Task: estimate the B2GP-PLYP-D3(BJ)//ωB97X-D3(BJ) result for gaseous MoCl2I (name: dichloroiodomolybdenum) (remark: not checked against measurements).
Answer: adiabatic ionization energy 8.49 eV and electron affinity E(optimized neutral) − E(optimized anion) 2.55 eV

Q: What does ωB97M-V//ωB97X-D3(BJ) give for gaseous TiCl2(NC4H8) (name: dichloro(pyrrolidino)titanium) (remark: not checked against measurements)?
A: The adiabatic ionization energy is 7.59 eV.

Task: estimate the r²SCAN-D4//ωB97X-D3(BJ) result for gaseous ReOCl2 (name: dichlorooxorhenium) (remark: not checked against measurements; a ground state's spin is unsure).
Answer: adiabatic ionization energy 8.84 eV

Q: What does PBE0-D3(BJ)//ωB97X-D3(BJ) give for gaseous Mo(N2) (name: (dinitrogen)molybdenum) (remark: not checked against measurements)?
A: The adiabatic ionization energy is 6.46 eV, the vertical electron affinity is 0.35 eV, the electron affinity E(optimized neutral) − E(optimized anion) is 0.35 eV and the VDE of the anion is 0.36 eV.

Task: estimate the r²SCAN-D4//ωB97X-D3(BJ) result for gaseous CHBr (name: bromomethylene) (remark: a ground state's spin is unsure).
Answer: adiabatic ionization energy 8.93 eV

Task: estimate the CCSD(T)//ωB97X-D3(BJ) result for gaseous Os(OH)2 (name: dihydroxoosmium) (remark: not checked against measurements; a ground state's spin is unsure).
Answer: adiabatic ionization energy 8.06 eV

Q: What does ωB97M-V//ωB97X-D3(BJ) give for gaseous AlCl2(NSi2H6) (name: dichloro(disilylamido)aluminium) (remark: not checked against measurements)?
A: The adiabatic ionization energy is 9.46 eV, the electron affinity E(optimized neutral) − E(optimized anion) is 1.07 eV and the VDE of the anion is 2.38 eV.

Task: estimate the PBE0-D3(BJ)//ωB97X-D3(BJ) result for gaseous AgBr (name: silver monobromide) (remark: not checked against measurements; includes a large, rough spin-orbit shift).
Answer: adiabatic ionization energy 9.32 eV